Simulation summary

| Compound | Symmetry | Case | Functional | Remark | Calculated band gap [eV] | experimental value |
|---|---|---|---|---|---|---|
| Cs3SbS3 | R3m | - | B1WC | - | 3.5 | - |
| Ir-In-Sn compound Ir2InSn | #123 | - | HSE06 | - | 0.0 | - |
| niobium vanadium fluoride (NbVF6) | #139 | - | HSE06 | doubtful | 2.2 | - |
| silver gallium indium sulfide (Ag2GaInS4) | #82 | - | r²SCAN | - | 1.2 | - |
| indium(II) sulfide | #160 | - | DD-r²SCANH | - | 2.1 | InS (orthorhombic, Pnnm): band gap 1.9 eV |
| yttrium scandium gallium nitride (YScGaN3) | #156 | +1.5% uniaxial deformation along [1-100] | r²SCAN | - | 1.2 | - |
| AlZnAsSe | #160 | (0001) biaxial strain, ε = -0.5% | HSE06 | - | 2.5 | - |
| ZrNb3S5Te3 | #156 | - | r²SCAN | - | 0.0 | - |
| ZnCd3S2Te2 | #156 | at 6 gigapascals | HSE06 | - | 1.0 | - |
| Au2P2Se3O | #8 | - | rVV10 | - | 0.0 | - |
| CaMg2NSb | P4/mmm | - | N12-SX | - | 0.4 | - |
| Al2InP2As | #156 | (10-10) biaxial strain, ε = +3% | B1WC | - | 1.3 | - |
| In-Rh-Ga compound In3RhGa2 | #71 | - | optB86b-vdW | - | 0.0 | - |
| AgMn2GaTe4 | I-42m | - | r²SCAN | not the ground state | 0.4 | - |
| AuAgCs4PAs | #8 | - | HSE06 | - | 1.5 | - |
| B19 MoIr | Pmma | -1% biaxial strain in the (001) plane | HSE06 | - | 0.0 | unstrained MoIr (Pmma): band gap 0 eV (a metal, no gap) |
| Fe-Pt-Ni compound FePt2Ni | #123 | - | HSEsol | - | 0.0 | - |
| CdHgSSe | #186 | - | TASK | - | 0.9 | - |
| B2 GaCo | #221 | - | HISS | - | 0.0 | - |
| cesium potassium sodium telluride (CsKNa2Te2) | #99 | biaxially strained by +2.4% in the (110) plane, cell otherwise fixed | DD-RSH-CAM | - | 3.4 | - |
| scandium sulfide (Sc3S2) | #166 | +2.4% uniaxial deformation along [0001] | SCAN+rVV10 | - | 0.0 | - |
| indium antimonate | #12 | - | r²SCANh+SOC | - | 2.5 | - |
| Ag2Y2Sr3O5Se2 | #139 | - | r²SCAN | - | 1.6 | - |
| strontium calcium zirconium oxide (SrCaZr2O6) | #26 | - | SOGGA11 | - | 4.0 | - |